DFT results

[r2SCAN+DMFT at 600 K with a fixed double counting] MnCo (Pm-3m): paramagnetic-state power factor at 600 K from dynamical mean-field theory = 3.6 μW/(cm K²)
[r2SCAN+DMFT at 600 K with a fixed double counting] TaMn (Pm-3m) (remark: with mostly assumed scattering): paramagnetic-state power factor at 600 K from dynamical mean-field theory = 0.0 μW/(cm K²), DMFT electronic thermal conductivity κ_e at 600 K = 43.66 W/(m·K)
[r2SCAN+DMFT at 600 K with a fixed double counting] Fe7Pt (Im-3m): paramagnetic-state power factor at 600 K from dynamical mean-field theory = 0.0 μW/(cm K²)
[r2SCAN+DMFT at 600 K with a fixed double counting] RuSb2O6 (P42/mnm), double counting: fixed, bands: r2scan, kelvin: 600 (remark: with mostly assumed scattering): paramagnetic-state power factor at 600 K from dynamical mean-field theory = 37.5 μW/(cm K²), κ_e(600 K) from paramagnetic DMFT = 4.7 W/(m·K)